Re2O4Cl5 [#2] / r2SCAN+rVV10 / Bader partial charge averaged over Re sites: 2.56 e / Bader partial charge averaged over O sites: -0.77 e / Bader partial charge averaged over Cl sites: -0.41 e
Au3Sn2Bi2 [#12] / r2SCAN+rVV10 / 450 nm reflectance: 73 % / 550 nm reflectance: 76 % / 633 nm reflectance: 74 % / 650 nm reflectance: 74 %
TiAuZn6 [P4/mmm] / r2SCAN meta-GGA / CIELAB lightness L*: 81 / CIE 1976 a* coordinate: 0.00 / yellowness (b*): 0.00 / CIELAB chroma: 0.00
TbAgTe2 [P-421m] / HSE06 hybrid DFT (remark: 4f levels left out) / calculated direct gap Eg^dir: 1.47 eV / calculated electronic band gap Eg with SOC included: 1.35 eV / calculated lowest direct bandgap including spin-orbit interaction: 1.39 eV